| formula | symmetry | system | functional | surface formation energy [J/m2] |
|---|---|---|---|---|
| titanium bismuth nitride Ti2Bi2N | R-3m, no. 166 | (0001) slab | vdW-DF-cx | 0.21 |
| calcium niobium oxide Ca4Nb2O9 | P2_1/c, no. 14 | (001) slab | r2SCAN | 0.99 |